{"formula": "low-density a-InGaZnO4 model with ρ = 4.75 g·cm⁻³", "case": "Ga atom (neighbours O at 1.80, 1.81, 1.84 and 1.88 Å; nearest metal In at 2.99 Å; 2.21 Å from the defect) at an O vacancy (charge +2; the missing O was bonded to 3 In and 1 Ga; nearest metals In at 2.0 Å, Ga at 2.2 Å, In at 2.4 Å, In at 2.8 Å and Zn at 3.5 Å)", "xc": "r²SCAN", "remark": "not checked against measurements; a learned potential made the glass; without the cell's charged background, about 0.2 eV higher per unit of positive charge; with the core hole its sign may differ", "initial-state Ga 1s core-level binding energy shift relative to the Ga average in the defect-free film [eV]": -0.45, "Ga 1s binding energy shift in the initial-state approximation, relative to the same atom without the defect [eV]": -0.47}